Within HSE06, an O vacancy with added 2 F near the interface of amorphous Al2O3 on bixbyite In2O3(001) (0.0 Å into the bixbyite In2O3 from interface 1) (remark: one site in one model; shallow levels aren't counted) is found to have a lowest-energy charge state throughout the gap of In2O3 (bixbyite) of 0.00 e.